{"formula": "Cr2O3(01-12) on top of ZnGa2S4(100)", "xc": "r2SCAN+rVV10", "interfacial work of separation [J m⁻²]": 0.478, "shortest film–substrate distance [angstrom]": 2.41, "interfacial dipole shift [eV]": 0.445}
{"formula": "Ga2AsP(100) [zincblende (110)] grown on tetragonal BaTiO3(110)", "xc": "r2SCAN+rVV10 with HSE06 band edges", "ΔEv (Ga2AsP relative to BaTiO3) [eV]": 3.33, "ΔEc (Ga2AsP relative to BaTiO3) [eV]": 1.80}
{"formula": "rhombohedral HgGa4Sb4Te", "sg": "#160", "xc": "r2SCAN+rVV10", "volumetric mass density [g cm⁻³]": 6.15, "decomposition energy (negative if stable) [meV per atom]": 15, "cohesive energy per atom [eV atom⁻¹]": 2.85}
{"formula": "In(101)/CaO(001)", "xc": "r2SCAN+rVV10 with HSE06 band edges", "Schottky barrier Φn [eV]": 2.20}